* monoclinic ZrO₂, rhodium on the zirconium site, q = -3: r2SCAN meta-GGA (remark: such values missed their lab check, which had only other elements) initial-state chemical shift of the zirconium 3d binding energy for one atom 2.7 Å from the centre of the defect, referenced to the perfect lattice -0.71 eV, initial-state chemical shift of the zirconium 3d binding energy for one atom 3.0 Å from the centre of the defect, referenced to the perfect lattice -0.59 eV, initial-state chemical shift of the zirconium 3d binding energy for one atom 3.5 Å from the centre of the defect, referenced to the perfect lattice -0.49 eV, initial-state chemical shift of the Zr 3d binding energy with respect to the defect-free host, averaged over 2 atoms located 3.6 Å from the center of the defect -0.66 eV, initial-state chemical shift of the zirconium 3d binding energy for one atom 3.8 Å from the centre of the defect, referenced to the perfect lattice -0.65 eV, initial-state chemical shift of the zirconium 3d binding energy for one atom 4.1 Å from the centre of the defect, referenced to the perfect lattice -0.76 eV
* Si₂N₂O, Si PKA, sinoite structure, c < b < a, PKA bonded to 3 N and 1 O, 200-atom cell, 0 K, recoil along [-0.32 1 -0.84], 36° from the nearest bond direction, impact parameter 1.0 Å to the O atom 3.6 Å ahead, single trajectory at E_PKA = 61.6 eV: r2SCAN meta-GGA (remark: not checked against measurements) max. PE over trajectory frames (perfect lattice taken as zero) 45.64 eV
* adsorbed CH₂C(O)CHCC on Al-terminated NiAl(100): rev-vdW-DF2 (remark: this method missed its lab check) formation energy relative to CH₄(g), H₂O(g) and H₂(g) 4.13 eV
* θ_O = 0.5 ML on Mo(110), threefold hollow sites, (2×1), band of the in-plane vibration of H bonded to three Mo (the lower in wavenumber of 2 such; 2 modes per cell) at the reacting site after the step H2 → H* + H* (H2 dissociates at a bond to H), supercell cross-section 1.1 nm²: rev-vdW-DF2 (remark: not checked against measurements; the product may have lower forms) absolute IR intensity A per cell (E-field perpendicular to the surface) 0.3 km/mol
* AlN, zirconium-germanium pair (Zr_Al–Ge_Al), charge -1, spin 1/2, about Cs symmetry, nucleus: Al with 4 N at 1.87 to 1.90 Å, 3.01 Å from the atom with the most spin, mean of 2 alike: PBEsol on HSE06 geometries (remark: the isotropic part lacks core polarization) a_iso(²⁷Al) 11.9 MHz, axial part b of the aluminum-27 hyperfine interaction (A∥ = A_iso + 2b) 1.11 MHz
* bixbyite In₂O₃, osmium on the indium site, indium site having 6 oxygen neighbours, mean distance 2.18 Å, excess of spin-up over spin-down worth 3 μB at charge +2 and 2 μB at charge +1: r2SCAN meta-GGA (remark: such energies were too low in their lab check) vertical electron photoionization energy of the defect in charge state +1 0.75 eV
* C diffusion along the coincidence interface of Cu(111) with bcc Ta(110), matched at 14:10 surface cells, rotated by 10.2°, Ta strained by 3.1% and -2.7%: DFT (PBEsol) (remark: the same calculation in r2SCAN missed its lab check; an idealized interface; may depend on the cell's width; the defect probably lies lower away from the interface) relative energy of interstitial C, referenced to the most stable C state there 0.00 eV
* short-circuited W(110)/Hf₀.₅Zr₀.₅O₂(001)/W(110) capacitor with a polar Pca2_1 film, 8 cation planes thick, ordered alloy, bcc W strained to fit the film, single domain, polarization counted from cubic fluorite, with Sn in place of all the outermost cations at its top interface, polarized toward the top interface, planes counted from the interface that the polarization points away from: r2SCAN+rVV10 (remark: not checked against measurements; an interface reacted) avg. cation Bader charge, cation plane no. 1 2.46 e, avg. cation Bader charge, cation plane no. 2 2.67 e, avg. cation Bader charge, cation plane no. 3 2.67 e, avg. cation Bader charge, cation plane no. 4 2.67 e, avg. cation Bader charge, cation plane no. 5 2.67 e, avg. cation Bader charge, cation plane no. 6 2.67 e
* bare Co(0001) surface, C atom (bonded to H and 2 C, and to 2 Co of the surface) of intact adsorbed CoCp2, at a coverage of 1.19/nm²: RPBE ΔSCF on r2SCAN+rVV10 geometries (remark: its lab check passed, but had no case like this; partly dissociated, with a bond stretched by over 18%; at best metastable, as a reacted form is lower) C 1s binding energy (referenced to the Fermi level, calibrated to one measured line) 284.54 eV
* TaH₂(CH₃O)₃ + H₂ → TaH₃(CH₃O)₂ + CH₃OH (gas-phase protonolysis): transition-state theory with Eckart tunneling on PW6B95-D3(BJ)//ωB97X-D3(BJ) (remark: the same calculation in ωB97M-V missed its lab check on rates) log₁₀ of the rate coefficient in cm³ molecule⁻¹ s⁻¹ at 100 °C in the high-pressure limit -29.1, log₁₀ of the rate coefficient in cm³ molecule⁻¹ s⁻¹ at 200 °C in the high-pressure limit -25.5, log₁₀ of the rate coefficient in cm³ molecule⁻¹ s⁻¹ at 300 °C in the high-pressure limit -23.2, log₁₀ of the rate coefficient in cm³ molecule⁻¹ s⁻¹ at 400 °C in the high-pressure limit -21.6
* 2H-MoS2 (P63/mmc) with F on 1% of the S sites (3.7×10²⁰ cm⁻³), bulk layered crystal, periodic array of neutral dopants, at the undoped r2SCAN+rVV10 lattice, site symmetry m, no spin-orbit coupling: r2SCAN on r2SCAN+rVV10 geometries (remark: not checked against measurements; another form is close in energy, and other methods may prefer it) Ω_cell × rms electron–dopant matrix element Mkk′ for k and k′ 0.79 Å⁻¹ apart at 0.01 eV from the band edge 57 eV Å³
* dehydrated a-SiO₂ (strained, exposed Si sites, 1.4 free OH nm⁻²), C atom (bonded to 3 H and N; one of 6 alike) of intact adsorbed SiH(NMe2)3, at a coverage of 0.69/nm²: HSE06 ΔSCF on r2SCAN+rVV10 geometries (remark: its lab check passed, but had no case like this; one small patch, and a learned potential made the glass; the surface is metastable, as it has a lower form; at best metastable, as a reacted form is lower) C 1s core ionization energy (relative to the vacuum level of the surface with no adsorbate, calibrated using one experimental peak) 292.08 eV
* GaAs, interstitial carbon atom, charge state 0, 2 unpaired spins: PBEsol (partly with r2SCAN force constants) + T-matrix (remark: not checked against measurements; leaves out scattering by the defect's spin or reorientation; from a small supercell, whose images affect the defect strongly) lowest resonant phonon-scattering frequency, sharp or broad, from the scattering phase shifts 1.6 THz
* a bilayer of GaSe-type Ga2SSe (Se-Ga-Ga-S from the bottom) on ZrS2 in AbC BaaB stacking, sites lettered from the bottom, anions in capitals, strained to a common lattice: HSE06-D3(BJ) on r2SCAN+rVV10 geometries (remark: not checked against measurements; sensitive to the layer spacing, which this method didn't relax) energy relative to AbC AccA stacking 19.35 meV per unit cell
* interstitial carbon near the interfaces of SiO₂ with the two polar faces of 4H-SiC (model 3), interface 1 of 4H-SiC(0001) (Si face) with SiO₂, 1.5 Å into the 4H-SiC, 2 C + 1 Si neighbours bonded for q = +2, 1 C + 3 Si for q = -2: HSE06 hybrid DFT (remark: one site in one model; the defect moves or rebonds away from this site; its depth differs with its charge; this method missed its lab check) U_eff (q = +1) 1.00 eV, U_eff (q = 0) 1.15 eV
* amorphous Ga-Zn oxide (Ga:Zn = 1:5), Zn atom (bonded to 4 O and 1 H; to 4 O without the defect; 2.02 Å from the defect) at interstitial H (charge -1; as H on metal; nearest metals Zn at 1.7 Å, Zn at 2.0 Å, Zn at 2.4 Å, Zn at 2.5 Å and Zn at 2.9 Å): LAK on r2SCAN geometries (remark: such values missed their lab check; a learned potential made the glass; usually not the lowest form at this charge) ⁶⁷Zn NQCC (C_Q) -17.0 MHz